Relaxed structures from a DFT study of Zn on Hf's site near the interface of amorphous HfO2 on amorphous InGaZnO4

They can include metastable forms and reference structures, such as a clean host or a free molecule. Learned potentials proposed many of the starting structures, and made any amorphous part.

A periodic cell (Ga20Hf39In20O160Zn21, charge -2), relaxed in r2SCAN:
260
Lattice="11 0 0 0 11 0 0 0 26.3517" pbc="T T T"
O 8.044 1.292 0.08
O 6.053 8.532 0.265
In 1.679 9.365 0.297
O 4.305 5.848 0.483
O 5.052 0.308 0.677
Ga 0.782 4.405 0.695
O 3.405 8.333 0.714
O 10.277 5.607 0.879
In 9.668 2.175 1.019
Zn 4.948 2.242 1.143
O 0.244 7.938 1.132
Zn 6.951 0.611 1.507
Zn 6.879 7.431 1.623
O 7.121 5.391 1.689
O 0.584 10.332 1.833
In 1.756 1.05 1.904
In 4.776 9.616 1.892
In 9.546 9.693 1.914
O 0.656 2.9 1.973
O 1.776 5.395 1.987
O 3.445 2.207 2.341
Ga 8.925 5.552 2.253
In 3.592 6.636 2.299
O 8.717 7.513 2.251
O 6.48 2.317 2.433
Ga 0.618 6.802 2.515
O 7.554 10.048 2.487
O 9.423 0.972 2.715
O 9.143 3.716 2.7
O 2.987 10.437 2.722
O 5.319 7.741 2.845
Zn 2.799 3.863 2.954
Zn 6.174 4.168 2.961
O 1.947 7.822 3.218
O 4.455 4.839 3.473
O 10.387 5.988 3.646
Ga 1.494 9.616 3.605
Zn 8.046 2.281 3.697
O 5.367 10.678 3.652
Zn 3.982 0.932 3.792
In 0 3.887 3.825
O 10.388 9.301 3.964
O 1.237 0.654 4.145
Ga 6.984 10.346 4.362
O 7.644 6.02 4.515
In 9.095 7.652 4.524
In 10.21 0.442 4.634
O 1.875 4.147 4.643
In 5.784 7.268 4.824
O 6.763 3.28 4.971
O 3.668 6.784 4.98
O 8.162 0.672 5.13
O 7.318 8.69 5.081
O 10.251 2.642 5.262
O 3.66 1.874 5.469
O 2.04 9.438 5.467
In 3.661 4.746 5.562
Ga 7.265 4.806 5.846
Zn 5.465 2.096 5.971
In 2.007 0.647 6.141
Ga 2.979 8 6.119
O 6.025 0.102 6.233
O 5.647 5.587 6.33
O 9.93 7.522 6.481
O 10.959 10.764 6.53
O 4.75 8.447 6.711
Zn 0.387 8.819 6.761
Ga 7.669 0.872 6.984
Ga 10.637 3.071 6.991
O 8.348 4.884 7.354
O 1.827 7.453 7.439
Ga 4.934 10.168 7.352
O 0.067 4.776 7.511
O 3.276 4.494 7.601
Ga 9.75 6.109 7.591
O 0.994 1.931 7.668
O 6.468 2.224 7.669
Zn 5.55 6.946 7.73
O 3.185 10.729 7.695
O 9.185 2.144 7.753
Zn 1.75 5.624 8.089
O 8.46 10.584 8.058
In 10.372 0.415 8.459
O 7.206 7.241 8.682
In 7.802 3.425 8.865
O 0.606 9.568 8.857
O 5.744 10.377 8.987
Zn 2.056 2.28 9.181
In 7.549 9.174 9.223
Ga 2.408 10.002 9.23
Ga 4.215 4.522 9.259
O 4.51 6.435 9.268
O 10.239 6.701 9.337
Zn 5.514 1.356 9.377
O 3.958 2.663 9.564
O 6.107 4.471 9.989
O 3.63 8.891 10.024
O 2.408 5.379 10.132
Ga 10.899 8.354 10.07
O 2.188 0.458 10.294
O 7.164 1.954 10.26
O 10.078 0.952 10.439
In 6.335 6.579 10.55
Ga 3.15 7.125 10.543
O 9.002 3.966 10.563
O 9.266 9.056 10.597
Ga 9.637 5.682 10.766
O 1.359 2.736 10.969
O 1.381 7.879 11.075
O 6.491 8.753 11.071
Ga 4.922 9.813 11.097
O 5.092 0.635 11.277
In 8.272 0.622 11.339
Zn 0.664 0.629 11.543
In 3.434 1.815 11.572
O 8.192 6.425 11.618
Zn 6.776 3.345 11.662
Ga 1.724 4.393 11.652
O 0.002 5.187 11.898
O 4.549 6.737 11.882
O 3.521 3.895 12.151
In 9.861 3.205 12.411
In 8.577 8.441 12.537
O 0.306 9.954 12.543
O 4.252 9.412 12.797
O 7.936 2.155 12.865
Ga 4.481 5.217 12.886
Ga 1.069 8.324 12.954
O 8.019 10.486 13.009
O 6.203 4.514 13.125
O 10.815 1.569 13.202
O 2.691 1.021 13.341
O 10.399 7.484 13.35
O 2.023 6.697 13.445
Zn 5.533 8.248 13.505
O 1.223 3.933 13.596
Zn 7.776 5.765 13.686
O 7.228 7.601 13.835
Zn 10.333 10.723 13.948
O 9.414 4.583 13.966
Hf 0.234 5.72 14.119
Zn 3.304 10.321 14.169
Hf 1.469 2.136 14.464
Hf 7.432 0.958 14.603
O 4.279 5.526 14.713
O 1.867 8.864 14.733
O 5.666 2.256 15.073
Hf 3 7.148 15.27
O 4.727 8.223 15.34
O 8.999 10.877 15.341
Hf 5.68 4.234 15.405
O 0.71 0.323 15.497
O 7.366 5.177 15.637
O 8.45 2.349 15.682
O 6.114 10.834 15.727
O 1.666 5.666 15.826
O 2.908 2.628 15.86
O 0.115 2.801 15.919
O 10.212 6.009 15.898
O 3.372 10.742 16.071
Hf 9.207 4.258 16.182
Hf 10.023 1.158 16.535
Hf 4.547 1.272 16.548
Hf 1.336 9.753 16.732
Hf 5.866 9.046 16.796
O 7.529 8.027 16.904
O 2.417 7.868 17.142
O 10.822 8.262 17.117
O 5.404 4.286 17.339
Hf 0.612 6.417 17.445
Hf 1.79 3.364 17.495
O 10.904 4.345 17.648
O 10.527 10.613 17.773
O 8.316 4.603 17.934
O 5.113 7.421 17.928
O 5.878 1.496 18.05
Hf 9.049 8.738 18.123
O 9.339 1.967 18.248
Hf 6.751 6.101 18.158
O 3.489 2.295 18.284
O 2.272 10.291 18.369
O 5.115 9.944 18.52
O 7.958 10.381 18.491
O 2.125 5.159 18.563
O 1.041 2.006 18.673
Hf 3.558 8.523 19.044
Hf 5.234 3.231 19.194
O 8.149 7.171 19.177
Hf 9.844 3.742 19.285
O 10.609 6.168 19.301
Hf 9.728 0.393 19.607
Hf 6.335 0.264 19.748
Hf 2.578 0.861 19.732
O 5.848 5.299 19.703
O 1.676 7.804 19.711
O 9.985 9.038 19.947
O 6.859 2.53 20.204
O 4.582 1.294 20.392
Hf 1.396 5.796 20.391
O 8.633 4.741 20.499
O 0.564 0.167 20.604
O 3.048 9.954 20.642
O 9.772 2.163 20.677
O 0.407 4.074 20.732
O 4.265 7.591 20.658
O 4.177 3.842 20.829
O 8.141 0.166 20.853
Hf 9.271 6.629 20.906
Hf 0.787 9.147 21.082
O 2.276 2.01 21.437
O 6.015 9.928 21.415
Hf 4.658 5.747 21.637
O 0.159 7.03 21.747
Hf 7.553 3.569 21.79
O 7.923 7.788 21.779
Hf 0.363 2.275 21.913
O 2.533 5.951 22.022
O 6.496 5.212 22.302
Hf 4.223 9.268 22.303
Hf 7.977 9.73 22.31
Hf 4.154 2.356 22.385
O 2.097 8.722 22.634
O 10.15 9.52 22.57
O 8.946 5.619 22.81
O 4.134 0.264 22.901
O 6.222 2.416 22.937
O 8.924 2.848 23.103
O 5.079 7.412 23.08
O 4.157 4.314 23.261
O 0.589 0.837 23.457
O 0.503 3.455 23.532
Hf 1.508 7.008 23.488
Hf 7.231 6.742 23.565
O 8.602 0.187 23.809
O 7.284 8.752 23.967
O 3.271 2.124 24.335
Hf 9.698 4.452 24.3
Hf 10.375 10.454 24.415
Hf 7.519 1.829 24.505
O 0.069 6.082 24.634
O 4.016 9.328 24.551
O 2.949 6.454 24.723
O 6.198 0.321 24.77
O 0.545 8.686 24.923
Hf 4.205 0.29 24.97
Hf 1.219 2.082 25.002
O 5.873 5.954 24.952
Hf 3.924 4.476 25.233
O 8.472 6.431 25.217
O 8.063 3.727 25.253
Hf 4.591 7.511 25.422
Zn 7.236 9.775 25.6
O 10.835 0.82 25.913
O 10.663 3.359 25.899
Hf 10.093 7.339 25.923
O 5.367 3.274 25.967
O 2.189 3.755 26.015
O 2.376 0.411 26.129
O 9.216 9.333 26.064
Zn 6.772 4.757 26.241

A periodic cell (Ga20Hf39In20O160Zn21, charge +4), relaxed in r2SCAN:
260
Lattice="11 0 0 0 11 0 0 0 26.3517" pbc="T T T"
In 1.684 9.306 0.23
O 5.132 0.399 0.275
O 6.022 8.351 0.252
O 7.806 1.754 0.363
O 4.395 5.774 0.43
O 3.462 8.346 0.639
Ga 0.845 4.395 0.685
O 10.323 5.582 0.862
Zn 5.122 2.42 0.976
In 9.709 2.195 1.084
O 0.181 7.969 1.155
O 7.675 10.112 1.25
Zn 6.851 7.258 1.649
O 7.171 5.287 1.705
In 4.989 9.57 1.734
In 9.67 9.547 1.84
In 1.866 1.095 1.888
O 0.805 10.299 1.893
Zn 7.249 0.789 1.977
O 0.667 2.881 1.966
O 1.823 5.421 1.981
O 3.538 2.297 2.083
Ga 8.996 5.538 2.237
In 3.657 6.631 2.221
O 8.665 7.477 2.259
Ga 0.693 6.863 2.539
O 6.192 2.292 2.598
O 3.41 10.612 2.658
O 9.214 0.901 2.765
O 9.19 3.713 2.764
O 5.338 7.767 2.841
Zn 2.951 3.874 2.934
Zn 6.306 4.173 3.116
O 2.077 7.905 3.107
O 6.042 10.806 3.261
Zn 4.505 1.18 3.524
O 4.552 4.889 3.504
Ga 1.93 9.726 3.513
O 10.454 6.015 3.631
In 0.1 3.926 3.826
O 10.14 9.273 3.891
O 1.298 0.621 4.063
Zn 8.393 2.422 4.124
O 7.615 5.965 4.522
In 9.051 7.594 4.541
In 10.275 0.264 4.612
O 1.978 4.033 4.603
In 5.734 7.178 4.819
Ga 6.9 10.366 4.83
O 3.637 6.781 4.988
O 7.243 8.624 5.043
O 6.865 3.264 5.056
O 10.225 2.627 5.198
O 8.238 0.624 5.297
O 3.838 1.819 5.26
O 2.414 9.575 5.318
In 3.654 4.77 5.604
Ga 7.274 4.828 5.935
In 2.154 0.651 6.041
Zn 5.483 2.139 6.072
Ga 3.001 8.04 6.117
O 5.977 0.06 6.294
O 5.633 5.566 6.368
O 9.854 7.493 6.502
O 0.084 10.655 6.487
O 4.766 8.412 6.77
Zn 0.307 8.744 6.884
Ga 10.652 3.053 6.955
Ga 7.763 0.918 7.126
O 0.071 4.771 7.444
O 8.342 4.861 7.428
O 1.781 7.473 7.351
Ga 4.905 10.106 7.462
O 1.031 1.908 7.561
O 3.255 4.504 7.627
Ga 9.743 6.086 7.633
O 6.468 2.182 7.737
O 3.197 10.765 7.726
O 9.21 2.14 7.764
Zn 5.56 6.923 7.785
Zn 1.728 5.645 8.101
O 8.506 10.542 8.087
In 10.45 0.38 8.418
O 7.225 7.212 8.719
In 7.823 3.429 8.944
O 0.593 9.52 8.87
Zn 2.026 2.274 9.137
O 5.779 10.372 9.06
Ga 2.378 10.008 9.235
Ga 4.186 4.516 9.305
O 4.532 6.413 9.336
In 7.613 9.129 9.274
Zn 5.518 1.396 9.426
O 10.261 6.683 9.364
O 3.946 2.646 9.542
O 6.105 4.427 10.039
O 3.628 8.887 9.973
O 2.378 5.423 10.117
Ga 10.906 8.338 10.13
O 2.14 0.462 10.284
O 7.186 1.905 10.288
O 10.126 0.937 10.382
O 8.991 3.968 10.621
In 6.355 6.535 10.584
Ga 3.15 7.139 10.571
O 9.276 9.038 10.645
Ga 9.623 5.691 10.804
O 1.375 2.767 10.923
Ga 4.955 9.832 10.96
O 1.406 7.904 11.119
O 6.471 8.717 11.114
O 5.038 0.662 11.245
In 8.373 0.623 11.364
Zn 0.65 0.593 11.561
In 3.364 1.85 11.563
Ga 1.697 4.421 11.639
Zn 6.781 3.333 11.713
O 8.19 6.439 11.671
O 10.987 5.204 11.929
O 4.553 6.799 11.958
O 3.516 3.946 12.09
In 9.853 3.231 12.472
In 8.612 8.443 12.601
O 0.252 9.933 12.563
O 4.336 9.566 12.741
O 7.932 2.155 12.882
Ga 4.467 5.223 12.906
Ga 1.046 8.318 12.991
O 8.066 10.49 13.027
O 10.781 1.542 13.172
O 6.203 4.543 13.156
O 2.645 0.999 13.311
Zn 5.518 8.248 13.33
O 10.391 7.472 13.402
O 2.009 6.67 13.467
O 1.19 3.9 13.58
Zn 7.76 5.8 13.741
O 7.189 7.641 13.873
O 9.376 4.595 14.012
Zn 10.274 10.714 13.966
Hf 0.224 5.699 14.148
Zn 3.266 10.305 14.139
Hf 1.431 2.108 14.457
Hf 7.426 0.967 14.613
O 4.248 5.472 14.736
O 1.875 8.857 14.71
O 5.656 2.243 15.043
O 4.728 8.204 15.171
Hf 2.996 7.093 15.258
Hf 5.687 4.215 15.391
O 8.967 10.878 15.393
O 0.669 0.308 15.509
O 8.425 2.357 15.72
O 7.339 5.228 15.719
O 6.086 10.826 15.702
O 2.881 2.594 15.829
O 1.648 5.623 15.845
O 0.091 2.795 15.92
O 10.199 6.005 15.929
O 3.364 10.699 16.047
Hf 9.19 4.256 16.206
Hf 4.513 1.25 16.487
Hf 10.001 1.152 16.577
Hf 5.836 9.019 16.679
Hf 1.293 9.723 16.693
O 7.509 8.036 16.91
O 2.399 7.85 17.104
O 10.803 8.251 17.127
O 5.382 4.247 17.324
Hf 1.768 3.356 17.456
Hf 0.6 6.403 17.452
O 10.878 4.321 17.658
O 5.043 7.379 17.775
O 10.47 10.591 17.825
O 5.835 1.444 18.025
O 8.3 4.602 17.983
Hf 6.77 6.08 18.087
Hf 9.038 8.747 18.123
O 3.471 2.265 18.241
O 9.33 1.976 18.301
O 2.243 10.246 18.33
O 5.117 9.873 18.462
O 1.038 1.971 18.638
O 2.11 5.13 18.556
O 7.957 10.396 18.558
Hf 3.532 8.483 18.939
Hf 5.21 3.205 19.132
O 8.105 7.165 19.175
Hf 9.817 3.772 19.321
O 10.576 6.092 19.327
Hf 9.639 0.407 19.64
Hf 2.548 0.837 19.649
O 1.654 7.743 19.635
Hf 6.302 0.21 19.725
O 5.827 5.295 19.659
O 9.96 8.894 19.981
O 6.808 2.472 20.189
O 4.542 1.248 20.343
Hf 1.376 5.726 20.373
O 0.484 0.145 20.607
O 8.622 4.753 20.582
O 4.265 7.577 20.581
O 2.987 9.901 20.574
O 0.43 3.994 20.728
O 9.666 2.185 20.754
O 4.138 3.813 20.755
O 8.072 0.155 20.929
Hf 9.237 6.707 20.893
Hf 0.82 9.09 20.959
O 2.267 1.928 21.392
O 5.951 9.883 21.369
Hf 4.679 5.706 21.53
O 0.156 7.046 21.735
Hf 7.544 3.458 21.753
Hf 0.363 2.18 21.858
O 7.862 7.827 21.866
O 2.55 5.952 21.975
Hf 4.18 9.183 22.178
Hf 4.118 2.329 22.283
O 6.5 5.139 22.283
Hf 7.84 9.788 22.416
O 2.054 8.717 22.567
O 9.903 9.582 22.648
O 4.17 0.218 22.815
O 8.963 5.667 22.852
O 6.164 2.32 22.991
O 5.027 7.357 23.013
O 8.775 2.795 23.226
O 4.133 4.27 23.168
Hf 1.511 6.996 23.419
O 0.504 0.803 23.482
O 0.434 3.383 23.483
Hf 7.234 6.698 23.526
O 8.302 0.168 24.104
O 7.019 8.752 24.083
O 3.15 2.084 24.209
Hf 9.741 4.401 24.238
O 3.894 9.271 24.447
Hf 10.255 10.45 24.416
O 0.105 6.009 24.574
Hf 7.344 2.033 24.67
O 2.945 6.383 24.706
Hf 3.938 0.241 24.789
O 5.819 5.895 24.853
O 0.581 8.649 24.874
Hf 1.121 2.073 24.994
Hf 3.922 4.44 25.111
O 8.42 6.538 25.246
O 8.086 3.845 25.294
Hf 4.563 7.493 25.273
O 5.962 0.276 25.39
O 5.494 3.195 25.674
Zn 7.42 9.477 25.799
O 10.669 3.374 25.897
Hf 10.157 7.229 25.864
O 9.36 9.196 25.931
O 2.292 0.376 26.049
O 10.71 0.824 25.979
O 2.213 3.72 25.97
Zn 6.759 4.879 26.225

A periodic cell (Ga20Hf39In20O160Zn21), relaxed in r2SCAN:
260
Lattice="11 0 0 0 11 0 0 0 26.3517" pbc="T T T"
O 7.935 1.587 0.184
O 5.983 8.353 0.207
In 1.681 9.341 0.228
O 4.307 5.806 0.46
O 4.923 0.327 0.589
Ga 0.821 4.359 0.695
O 3.4 8.328 0.688
O 10.339 5.601 0.896
In 9.737 2.123 1.045
Zn 5.09 2.226 1.068
O 0.164 7.985 1.139
O 7.603 10.005 1.304
Zn 6.865 7.322 1.571
O 7.164 5.336 1.662
Zn 7.184 0.738 1.825
In 4.91 9.592 1.752
In 9.633 9.575 1.81
In 1.913 1.042 1.916
O 0.74 10.316 1.874
O 0.677 2.829 1.975
O 1.792 5.375 1.997
Ga 8.965 5.528 2.24
In 3.594 6.671 2.245
O 3.571 2.231 2.3
O 8.669 7.489 2.274
O 6.469 2.387 2.517
Ga 0.615 6.8 2.478
O 9.197 0.837 2.695
O 9.189 3.686 2.718
O 5.333 7.775 2.819
O 3.258 10.457 2.847
Zn 2.9 3.866 2.944
Zn 6.195 4.239 2.997
O 1.954 7.842 3.15
O 5.925 10.871 3.306
O 4.489 4.922 3.495
O 10.403 5.981 3.636
Ga 1.662 9.648 3.569
Zn 4.302 0.961 3.696
In 0.061 3.888 3.82
Zn 8.107 2.414 3.872
O 10.228 9.309 3.889
O 1.224 0.619 4.095
O 7.613 6.016 4.516
In 9.069 7.635 4.511
In 10.187 0.367 4.596
O 1.939 4.064 4.628
In 5.745 7.237 4.791
Ga 6.856 10.423 4.804
O 6.75 3.319 5.04
O 3.631 6.837 4.97
O 7.263 8.69 5.016
O 8.165 0.719 5.241
O 10.216 2.629 5.215
O 3.737 1.751 5.372
O 2.046 9.448 5.438
In 3.632 4.83 5.583
Ga 7.246 4.856 5.902
In 2.018 0.644 6.085
Zn 5.413 2.192 6.069
Ga 2.968 8.028 6.15
O 5.946 0.116 6.275
O 5.62 5.638 6.34
O 9.899 7.532 6.463
O 10.952 10.755 6.499
O 4.74 8.481 6.712
Zn 0.362 8.815 6.779
Ga 10.634 3.071 6.954
Ga 7.73 0.997 7.09
O 0.064 4.787 7.442
O 8.331 4.916 7.39
O 1.797 7.455 7.428
Ga 4.874 10.167 7.441
O 0.998 1.936 7.614
O 3.262 4.504 7.598
Ga 9.754 6.123 7.591
O 6.456 2.263 7.697
O 3.135 10.736 7.697
O 9.186 2.188 7.773
Zn 5.543 6.992 7.752
Zn 1.726 5.628 8.121
O 8.452 10.608 8.061
In 10.392 0.411 8.445
O 7.197 7.278 8.689
O 0.585 9.561 8.842
In 7.793 3.484 8.923
O 5.749 10.428 9.009
Zn 2.025 2.289 9.168
Ga 4.194 4.542 9.277
O 4.5 6.45 9.269
O 10.253 6.699 9.332
In 7.549 9.205 9.255
Ga 2.374 10.01 9.251
Zn 5.495 1.393 9.435
O 3.936 2.681 9.552
O 6.094 4.488 10.008
O 3.635 8.914 10.001
O 2.393 5.401 10.118
Ga 10.89 8.359 10.081
O 2.153 0.479 10.283
O 7.167 1.971 10.27
O 10.087 0.949 10.412
Ga 3.147 7.148 10.549
O 9.018 3.983 10.58
In 6.328 6.602 10.563
O 9.261 9.056 10.604
Ga 9.632 5.705 10.781
O 1.345 2.765 10.95
O 1.388 7.907 11.071
O 6.47 8.776 11.077
Ga 4.905 9.838 11.114
O 5.057 0.663 11.298
In 8.3 0.651 11.351
Zn 0.648 0.625 11.556
In 3.393 1.842 11.574
O 8.184 6.448 11.621
Zn 6.759 3.345 11.699
Ga 1.706 4.417 11.651
O 10.998 5.221 11.908
O 4.54 6.751 11.883
O 3.503 3.922 12.138
In 9.863 3.229 12.438
O 0.28 9.947 12.54
In 8.581 8.455 12.558
O 4.223 9.412 12.793
O 7.933 2.17 12.873
Ga 4.466 5.232 12.892
Ga 1.061 8.326 12.962
O 8.011 10.499 13.003
O 6.191 4.532 13.14
O 10.79 1.562 13.191
O 2.653 1.015 13.324
O 2.015 6.692 13.44
O 10.39 7.491 13.366
Zn 5.52 8.258 13.495
O 1.188 3.924 13.589
Zn 7.766 5.787 13.714
O 7.217 7.62 13.843
O 9.393 4.599 13.979
Zn 10.318 10.716 13.954
Hf 0.223 5.726 14.13
Zn 3.281 10.326 14.165
Hf 1.447 2.13 14.465
Hf 7.421 0.957 14.602
O 4.265 5.519 14.72
O 1.854 8.859 14.732
O 5.656 2.252 15.061
Hf 2.993 7.141 15.265
O 4.718 8.219 15.329
O 8.979 10.867 15.346
Hf 5.673 4.229 15.4
O 0.691 0.314 15.494
O 8.437 2.347 15.686
O 7.352 5.187 15.669
O 6.101 10.826 15.722
O 2.894 2.618 15.847
O 1.653 5.662 15.821
O 0.098 2.791 15.921
O 10.2 6.002 15.915
O 3.354 10.739 16.066
Hf 9.197 4.25 16.193
Hf 10.006 1.147 16.537
Hf 4.543 1.258 16.531
Hf 1.321 9.74 16.719
Hf 5.865 9.032 16.776
O 7.524 8.001 16.913
O 2.413 7.855 17.135
O 10.819 8.247 17.119
O 5.394 4.277 17.335
Hf 0.61 6.403 17.444
Hf 1.782 3.343 17.487
O 10.899 4.327 17.654
O 10.513 10.596 17.776
O 5.104 7.406 17.913
O 5.885 1.481 18.037
O 8.313 4.591 17.958
Hf 6.754 6.093 18.134
Hf 9.048 8.721 18.118
O 9.333 1.956 18.254
O 3.493 2.272 18.266
O 2.262 10.259 18.363
O 5.109 9.93 18.503
O 7.959 10.367 18.498
O 2.126 5.135 18.555
O 1.049 1.977 18.67
Hf 3.561 8.499 19.012
Hf 5.24 3.212 19.164
O 8.136 7.161 19.191
Hf 9.836 3.736 19.292
O 10.602 6.133 19.314
Hf 9.71 0.378 19.602
Hf 6.334 0.242 19.725
Hf 2.587 0.839 19.695
O 5.848 5.29 19.696
O 1.684 7.768 19.693
O 9.991 8.982 19.944
O 6.859 2.514 20.199
O 4.588 1.273 20.373
Hf 1.391 5.75 20.374
O 8.651 4.736 20.542
O 0.548 0.15 20.609
O 4.285 7.591 20.648
O 3.039 9.933 20.624
O 9.763 2.143 20.674
O 0.424 4.025 20.737
O 4.176 3.819 20.797
O 8.132 0.143 20.865
Hf 9.261 6.646 20.907
Hf 0.804 9.116 21.032
O 2.295 1.959 21.422
O 6.008 9.904 21.402
Hf 4.678 5.72 21.581
O 0.164 7.013 21.742
Hf 7.544 3.535 21.779
O 7.907 7.793 21.833
Hf 0.38 2.204 21.874
O 2.556 5.932 21.985
Hf 4.159 2.333 22.341
O 6.504 5.199 22.298
Hf 4.215 9.229 22.259
Hf 7.925 9.744 22.342
O 2.099 8.694 22.593
O 10.097 9.507 22.561
O 8.953 5.639 22.848
O 4.196 0.24 22.878
O 6.221 2.383 22.953
O 8.917 2.793 23.086
O 5.048 7.392 23.083
O 4.158 4.275 23.216
Hf 1.521 6.977 23.438
O 0.607 0.794 23.461
O 0.516 3.387 23.51
Hf 7.234 6.723 23.576
O 8.555 0.173 23.878
O 7.189 8.773 24.023
Hf 9.756 4.375 24.216
O 3.258 2.101 24.304
Hf 10.374 10.4 24.361
Hf 7.483 1.852 24.544
O 3.949 9.302 24.527
O 0.09 6.008 24.578
O 2.924 6.358 24.712
Hf 4.153 0.264 24.928
O 6.179 0.3 24.889
O 5.839 5.895 24.91
O 0.627 8.615 24.867
Hf 1.203 2.045 25.001
O 8.075 3.783 25.161
Hf 3.934 4.41 25.175
O 8.431 6.517 25.269
Hf 4.544 7.463 25.324
Zn 7.337 9.623 25.745
O 10.786 0.782 25.928
O 5.433 3.24 25.878
O 10.673 3.347 25.898
Hf 10.147 7.26 25.851
O 9.364 9.232 25.888
O 2.217 3.691 26.026
O 2.342 0.396 26.108
Zn 6.795 4.753 26.2
